DFT results

At the DFT-r2SCAN level, MgCd₄S₃TeSe [Cm] shows an energy of mixing from Cd4MgS3Te2 and Cd4MgS3Se2 in the Cm structure of 6.784 meV/atom.